Crystal, Case, Method, Remark, Result
the reaction HCOOH* → HCOO* + H* on Ir(111) precovered with 1.9 (EtCp) per nm², 1.61 nm² cell, rev-vdW-DF2, -, d(O–H) at the transition state for the bond being cleaved 1.29 Å; magnitude of the imaginary frequency at the transition state in the rigid-slab approximation 872 cm-1; transition-state net Bader charge of the adsorbate -0.27 e; ΔE_ZPE‡ for the forward reaction -0.16 eV
Rh(CH2CHCH2)3* → Rh(CH2CHCH2)2* + CH2CHCH2* on CO-precovered Rh(211) (7.3 CO/nm²), in-plane cell area 1.78 nm², RPBE//rev-vdW-DF2, any barrier to entering the layer is left out, transition-state energy referenced to the vapour-phase reactant 1.73 eV
reaction Ru(C6H6)(chd)* → Ru(cyclo[CCHCHCHCHCH])(chd)* + H* on Ru(10-15) precovered with 11.8 H per nm², "1.69 nm² cell, chd: 1,3-cyclohexadiene", optB88-vdW//rev-vdW-DF2, "the same calculation in rev-vdW-DF2 missed its lab check on clean surfaces' barriers; an adsorbate's ring lies on the surface, and has nearly left its metal", "ETS − EIS, with the adsorbed reactant as initial state 0.90 eV"
the reaction SiH3N(CH3)2* → N(CH3)2* + SiH3* on Si-terminated tetragonal WSi2(112) precovered with 14.5 F per nm², 1.24 nm² cell, harmonic transition-state theory on optB88-vdW//rev-vdW-DF2, "the same calculation in rev-vdW-DF2 missed its lab check on clean surfaces' barriers; the layer has a lower arrangement that the search missed; the barrier may be too high, as the path starts above the reactants' lowest state; the surface itself rearranges; the layer rearranges into a higher form than its reference, and a lower one may exist; may include a further rebuilding of the surface; may be too fast, as any rise to the separated fragments isn't counted", "log10(reaction probability per collision from the gas) at 300 °C, site blocking by the layer ignored -22.1"